DFT results

Compound, System, Theory, Remark, Result
wet-etch cleavage of the Hf–O bond of Hf(OH)3–OZr(OH)3 (doped/mixed HfO2 cluster model) by HF(aq) with H3O⁺(aq), "etchant conc. 1 M, its parts pre-associated, 3 added explicit waters, alternate to the lowest path located, metal takes up the entering group first", PBE0-D3(BJ)/SMD//B3LYP-D4, "this method missed its lab check; the metal has fewer neighbors than in many solids, so may react far more easily than its film; the metal may hold too few waters; ωB97M-V's barriers on metals are below measured ones; forms with a further bridge, which can be much lower, were left out", "effective activation Gibbs energy at 25 °C (maximum rise above the lowest preceding minimum, reactants included) 54.2 kJ/mol"
"Hf(NH2)3-NHHf(NH2)3, a cluster model of N-rich hafnium nitride, undergoing aqueous Hf-N bond cleavage by H3PO4", "1 M etchant, 3 more waters treated explicitly, bond from the metal to the incoming group forms first", ωB97M-V/SMD//B3LYP-D4, "this method missed its lab check; the metal has fewer neighbors than in many solids, so may react far more easily than its film; the metal may hold too few waters; ωB97M-V's barriers on metals are below measured ones; forms with a further bridge, which can be much lower, were left out", "Gibbs free energy barrier at 25 °C (largest rise from the reactants or any preceding minimum, including off-path minima) 76.6 kJ/mol; log10 k (Eyring, per bond, k in s⁻¹, 25 °C, 1 M etchant) -0.6"
aqueous oxidation of the Ge-Ge bond of Ge(OGeH3)2(GeH3)-GeH3 (a cluster model of germanium under its native oxide) by H2O2, "3 additional explicit water molecules, 1 M etchant, stepwise oxidation, alternative to the lowest pathway found", ωB97M-V/C-PCM//B3LYP-D4, "this method missed its lab check; probably too high, as this functional overestimates saddles with a long O-O bond; ωB97M-V's barriers for Ge and SiGe are far above those from measured etch rates", "effective activation Gibbs energy at 25 °C (maximum rise above the lowest preceding minimum, reactants included) 140.0 kJ/mol"
the aqueous cleavage of the Ge-O bond of Ge(GeH3)(OH)2-OGeH3 (a cluster model of germanium's native oxide) by OH⁻, "3 further explicit waters, etchant at 1 mol/L, associative path", LC-ωPBE-D3(BJ)/SMD//B3LYP-D4, this method missed its lab check, "effective activation Gibbs energy at 25 °C (maximum rise above the lowest preceding minimum, reactants included) 40.1 kJ/mol; log10 k (Eyring, per bond, k in s⁻¹, 25 °C, 1 M etchant) 5.8"